clean m-HfO2(001), surface Hf atom (bonded to 5 O, and to As of the adsorbate; 0.9 Å below the adsorbate-free surface's top heavy atom) beside intact adsorbed AsH3, areal coverage of 0.95 per square nanometer
functional: HSE06 ΔSCF on r²SCAN+rVV10 geometries
remark: its lab check passed, but had no case like this; the surface is metastable, as it has a lower form; less sure for a transition metal in a compound
EB(Hf 4f7/2) − EB(substrate Hf 4f7/2): -0.04 eV